Formula; Space group; Case; Method; Remark; Result
Zr; P63/mmc; cleavage on the (10-10) plane, cut between atomic planes 1.87 Å apart; r²SCAN; r2SCAN probably overstates the clean faces' magnetism; "decohesion stress at 0.15 Å opening without atomic relaxation 7.58 GPa; decohesion stress at 0.3 Å opening without atomic relaxation 12.6 GPa; decohesion stress at 0.45 Å opening without atomic relaxation 15.4 GPa; decohesion stress at 0.6 Å opening without atomic relaxation 17.0 GPa; decohesion stress at 0.8 Å opening without atomic relaxation 17.6 GPa; decohesion stress at 1.05 Å opening without atomic relaxation 16.9 GPa"
HfZrO4 (hafnium zirconium oxide); Pc; Al_{Zr}–W_{Hf} pair, polar orthorhombic phase, Hf and Zr in alternate (001) planes, charge -1, spin 1, about C1 symmetry, nucleus: Zr with 7 O at 2.04 to 2.28 Å, 3.46 Å from the atom with the most spin; DD-PBE0 on HSE06 geometries; "hardly checked against measurements for such a metal; the isotropic part lacks core polarization"; Zr-91 spin-dipolar hyperfine constant A_dip (A∥ = A_iso + 2A_dip) -0.36 MHz
rutile GeO2; P4_2/mnm, tetragonal; gadolinium substitutional on germanium, Δμ_i = 0 for all elements, relative to the elemental phases; rev-vdW-DF2 with HSE06 band edges; "the guest's 4f shell is frozen; not checked against measurements"; "defect formation energy at mid-gap -0.41 eV; favoured charge state with the Fermi energy at the middle of the band gap -1 e"
alpha-Al2O3; R-3c; Mg on Al's site next to Zr on Al's site, charge -1, spin 1/2, about C1 symmetry, nucleus: Zr with 6 O at 1.97 to 2.21 Å, part of the defect and with the most spin; r2SCAN on HSE06 geometries; "hardly checked against measurements for such a metal; much of the isotropic part may be the PAW potential's error; the isotropic part is numerically unsure by about 3 MHz; the orbital term is left out, and may be large; the isotropic part lacks core polarization; in a test radical the isotropic part was over 25% off the all-electron value"; ⁹¹Zr Fermi contact term A_iso 143 MHz
rutile SnO2; P42/mnm; S on O's site, charge +1, spin 1/2, about C2v symmetry, nucleus: Sn with 5 O at 1.96 to 2.10 Å and 1 S at 2.40 Å, 2.4 Å from the atom with the most spin, mean of 2 alike; HSE; this charge is never the stable one; "net spin within the atom's Voronoi cell -0.005 electrons; site-projected net spin of s character (PAW sphere) -0.003 electrons; p-projected spin magnetization within the atom's PAW sphere -0.005 electrons; d contribution to the site's PAW-sphere spin magnetisation -0.002 electrons; f-orbital spin population in the atom's PAW sphere 0.001 electrons"
missing O atom near the interface of amorphous HfO2 with amorphous InGaZnO4; -; 0.8 angstroms inside the InGaZnO4 (amorphous) from interface 1; HSE; "one site in one model; one charge is only metastable; the glass itself may hold the carrier; a nearby site is lower; a lower state of another sort isn't counted; includes a wider rearrangement of the stack; a lower structure may be missing; this method missed its lab check"; (+2/0) charge transition level above the VBM of amorphous InGaZnO4 3.52 eV
Si-terminated Mo3Si(110) with subsurface interstitial S; -; energetically most favourable site up to 2.15 Å into the slab, at 1.5 S atoms per square nanometre; rev-vdW-DF2; "a host atom moved far off its site; metastable, as a structure with a displaced host atom lies lower"; "frequency ν of the softest of the three localized S modes with the host held fixed 165 cm⁻¹; middle of three vibrational eigenfrequencies with only the S atom free to move 287 cm⁻¹; frozen-host frequency of the hardest of the three vibrational modes of the sulfur atom 462 cm⁻¹"
SiHI2 adsorbate on a tetragonal WSi2(112) slab with Si termination and a pre-existing Si adlayer of 14.5 atoms/nm²; -; surface cell area 1.24 nm²; r2SCAN+rVV10//rev-vdW-DF2; "the same calculation in rev-vdW-DF2 missed its lab check on clean surfaces; an adsorbed state may be short-lived; the search may have missed a lower arrangement of the layer"; "formation energy relative to HI(g), SiH4(g) and H2(g) -2.86 eV; adsorption energy difference from the bare surface (positive if weaker) -0.02 eV"
bare iridium (111) substrate; -; band of the symmetric Ir-N stretch of NH2 bonded to two Ir (2 modes per cell) at the reacting site after the step N2H4 → NH2* + NH2* (N2H4 dissociates at its N-N bond), cell area 1.0 nm²; GGA-PBEsol; the product may have lower forms; average length of the stretching bonds 2.068 angstrom
gas-phase dissociative ionization e⁻ + Nb(O)H(OiPr)2 → NbO(OiPr)2 + H⁺ + 2 e⁻; -; -; ωB97M-V//ωB97X-D3(BJ); not checked against measurements; reaction threshold energy from thermochemistry at 0 K 16.61 eV
one W adatom on strained Au(111) (εxx = εyy = +3%); -; -; r2SCAN+rVV10; the adatom is metastable, as it's lower once it enters or rearranges the surface; exchange-reaction energy with a surface atom -1.635 eV
a-In–Ga–Zn–O with cation ratio In:Ga:Zn = 2:3:1; -; "O atom (bonded to 3 In and 1 Zn; 2.68 Å from the defect) at interstitial H (charge -1; as H on metal; nearest metals In at 1.8 Å, Ga at 1.9 Å, In at 2.5 Å, Zn at 2.6 Å and In at 3.2 Å)"; HSE06 on r2SCAN geometries; "such values missed their lab check; a learned potential made the glass; usually not the lowest form at this charge"; C_Q(¹⁷O) -2.10 MHz
gas-phase oxidative addition Rh(C2H4)2(acac) + HF ⟶ RhH(C2H4)2F(acac); -; acac: acetylacetonate; ωB97M-V//ωB97X-D3(BJ); this method missed its lab check on transition metals' reaction enthalpies; "enthalpy change from reactants to products at 298 K 54.1 kJ/mol; reaction free energy ΔG at 100 °C and 1 bar 102.4 kJ/mol; reaction free energy ΔG at 200 °C and 1 bar 115.5 kJ/mol; reaction free energy ΔG at 300 °C and 1 bar 128.5 kJ/mol; reaction free energy ΔG at 400 °C and 1 bar 141.5 kJ/mol"
the reaction SiH2Cl* → SiH2* + Cl* on Sc/Si-terminated ScSi(010) (axes c < a < b); -; -; rev-vdW-DF2; -; "breaking Si-Cl bond distance at the TS 2.53 angstrom; TS imaginary mode frequency with a frozen slab (absolute value) 12 cm⁻¹; Bader charge on the adsorbate in the transition state (net) -1.09 e; ZPE correction to the forward barrier -0.01 eV"
SiO2/4H-SiC(1-100) stack; -; "C vacancy (charge -2; 5.6 Å into the 4H-SiC from the interface; nearest its centre are Si at 1.2 Å, Si at 1.8 Å and Si at 1.8 Å) in a stack"; PBEsol on HSE06 geometries; "atoms' shifts narrowly missed their lab check; one small model of the interface"; "initial-state C 1s BE shift due to the defect for the atom with the higher of 2 distinct values 3.0 Å from its center -0.48 eV; initial-state ΔBE(C 1s) due to the defect (single atom, lower ΔBE of 2 site types 3.1 Å from defect center) -0.98 eV; defect-induced initial-state C 1s binding-energy shift averaged over 2 atoms 3.1 Å from the defect center (higher-valued of 2 site types at that distance) -0.72 eV; initial-state ΔBE(C 1s) due to the defect (single atom, lower ΔBE of 2 site types 3.2 Å from defect center) -1.09 eV; defect-induced initial-state C 1s binding-energy shift averaged over 3 atoms 3.2 Å from the defect center (higher-valued of 2 site types at that distance) -1.00 eV; defect-induced Si 2p BE shift in the initial-state approximation (one atom, 3.5 Å from the defect center) -0.62 eV"
Ti-substituted 3C-SiC (F-43m) at a doping level of 3.0×10²¹ atoms/cm³ (6.25% of C lattice positions); -; periodic doping, neutral charge state, lattice vectors held at pristine r2SCAN values, 3m symmetry at the dopant, SOC off; r²SCAN; not checked against measurements; number of free carriers per dopant atom in the host bands 0.00
amorphous Ga-Zn oxide (Ga:Zn = 1:5); -; "Ga atom (bonded to 4 O; 3.24 Å from the defect) at an O vacancy (charge +2; the missing O was bonded to 4 Zn; nearest metals Zn at 2.1 Å, Zn at 2.4 Å, Zn at 2.6 Å, Zn at 3.0 Å and Ga at 3.2 Å)"; r²SCAN; "not checked against measurements; a learned potential made the glass; includes a lasting rearrangement of the glass; without the cell's charged background, about 0.2 eV higher per unit of positive charge; with the core hole its sign may differ"; "initial-state Ga 1s binding energy relative to the average for gallium in the defect-free film 0.31 eV; Ga 1s binding energy shift in the initial-state approximation, relative to the same atom without the defect 0.47 eV"
bare C54-TiSi2(001); -; "Cl atom (bonded to Ti of the surface; one of 2 alike) of reacted SnCl4 (split into Cl2Sn (on Si and Ti) and 2 × Cl (on Ti)), coverage 0.64 per nm²"; PBEsol ΔSCF on r2SCAN+rVV10 geometries; "not checked against measurements; the thin slab distorts; the surface is metastable, as it has a lower form; other products may be lower"; Cl 2p3/2 binding energy shift relative to Cl bonded to Sn in gas-phase SnCl4 (work function of the adsorbate-free surface added) -4.37 eV
Ga3AlP4; P-43m; Ce on Ga's site, an ordered alloy; r2SCAN with HSE06 band edges; "such peaks were too low in GaN; not checked against measurements"; photoluminescence peak energy for radiative recombination of a conduction-band electron with the defect in charge state +1 1.61 eV
amorphous Ga-Zn-O with Ga:Zn = 1:1; -; "O atom (bonded to 2 Ga and 1 Zn; 2.89 Å from the defect) at interstitial H (charge -1; as H on metal; nearest metals Ga at 1.6 Å, Ga at 2.5 Å, Zn at 2.7 Å, Ga at 2.8 Å and Zn at 3.0 Å)"; HSE06 on r2SCAN geometries; "such values missed their lab check; a learned potential made the glass; usually not the lowest form at this charge; includes a lasting rearrangement of the glass"; C_Q(¹⁷O) 5.49 MHz
monoclinic O2Zr; P21/c; Cl_{O}–Si_{Zr} pair, charge -1, on the O site with 3 Zr at 2.05 to 2.16 Å, atom: Cl with 4 Zr at 2.55 to 3.13 Å, 1 Si at 2.68 Å and 9 O at 2.78 to 3.09 Å, part of the defect; r2SCAN ΔSCF; such values missed their lab check, which had only other elements; "ΔEB(Cl 2p) relative to Cl_O (q = +1) -1.19 eV; initial-state term of ΔEB(Cl 2p) (reference: Cl on the O site, defect charge +1) -0.91 eV; final-state screening term in ΔEB(Cl 2p) relative to Cl_O(q = +1) -0.28 eV"
gaseous NiMe2(tmeda); -; name: dimethyl(tetramethylethylenediamine)nickel; G0W0@ωB97X-D3(BJ)//ωB97X-D3(BJ); not checked against measurements; "binding energy of occupied level 7, counted from the highest, with levels of like energy grouped 11.0 eV; binding energy of occupied level 8, counted from the highest, with levels of like energy grouped 11.2 eV; binding energy of occupied level 9, counted from the highest, with levels of like energy grouped 11.6 eV; binding energy of occupied level 10, counted from the highest, with levels of like energy grouped 12.1 eV; binding energy of occupied level 11, counted from the highest, with levels of like energy grouped 12.3 eV; binding energy of occupied level 12, counted from the highest, with levels of like energy grouped 12.9 eV"
β-ZrF4(100) with one additional formula unit of ZrF4; -; "ligand transfer F* + SiCl4 → Cl* + SiFCl3, which hands Cl to the added Zr atom (originally bonded to 6 F; already with 2 Cl in place of as many F), 1.54 nm² surface cell"; r2SCAN+rVV10; "not checked against measurements; the product has a lower form"; "reaction energy ΔE = E(separated products) − E(separated reactants) 0.42 eV; desorption energy of the gaseous reaction product 0.58 eV"
heavily titanium-doped ZnO (P63mc, 6.25% of the zinc replaced, 2.6×10²¹ dopant atoms/cm³); -; periodic array of neutral dopants, at the undoped r2SCAN lattice, site symmetry m; r²SCAN; "not checked against measurements; another form is close in energy, and other methods may prefer it"; change in Fermi level penetration into the conduction band caused by the spin–orbit interaction (undoped host, rigid-band model, matched electron concentration) 0.000 eV